Calculated properties

DFT-HSE06 predicts that Hf on Si's site next to a vacancy of O in alpha-quartz SiO2 in P3221 (net spin 0 μB at charge +2 and 1 μB at charge +1, in a metastable form at charge +1) (remark: it has rearranged away from the named sites; one charge is never the lowest (negative U); an unsure charge correction; one vibration describes it poorly; such barriers missed their lab check, and real ones can be far lower) has a hole capture barrier from Marcus theory (initial charge state +1) of 1.15 eV. DD-r2SCAN predicts that a vacant O site in monoclinic InGaZnO<sub>4</sub> in P2/m, no. 10 (with its cations ordered, on the O site with 3 In + 1 Zn neighbours at a mean 2.12 Å, net spin 1 μB at charge +1 and 0 μB at charge 0, in a metastable form at charge 0) (remark: one charge is never the lowest (negative U); one vibration describes it poorly; such barriers missed their lab check, and real ones can be far lower) has a Marcus barrier height for electron trapping at the defect with charge +1 of 0.00 eV, a classical barrier for hole capture at charge state 0 (configuration-coordinate diagram) of 0.98 eV and a hole capture barrier from Marcus theory (initial charge state 0) of 0.95 eV. DFT-r2SCAN gives a vacant O site paired with a H interstitial in bixbyite In<sub>2</sub>O<sub>3</sub> (net spin 1 μB at charge +2 and 0 μB at charge +1, in a metastable form at charge +1) (remark: one charge is never the lowest (negative U); the pair isn't bound at some charges; the host also self-traps holes; from an extrapolated curve; such barriers missed their lab check, and real ones can be far lower) a hole capture barrier from Marcus theory (initial charge state +1) of 1.23 eV. HISS predicts that Cr replacing Hf in m-HfO<sub>2</sub> (net spin 1 μB at charge +1 and 2 μB at charge 0) (remark: the carrier changes its orbital on the way; the host also self-traps holes; such barriers missed their lab check, and real ones can be far lower) has a hole capture barrier from Marcus theory (initial charge state 0) of 0.05 eV.